DFT results

FeCo8 (I4/mmm, tetragonal) by GGA-PBEsol => density of states N(E) averaged over approximately E_F ± 0.2 eV 1.053 states/eV per atom, spin polarisation in the vicinity of the Fermi level -69.30 %, max. atomic spin moment m_s 2.542 μB